{"compound": "KBiSn₂Br₈", "space_group": "P2/m, monoclinic", "method": "r2SCAN+SOC", "valence spin splitting [meV]": 0.00, "valence spin splitting coefficient α [eV Å]": 0.00, "conduction spin splitting [meV]": 0.00, "conduction spin splitting coefficient α [eV Å]": 0.00}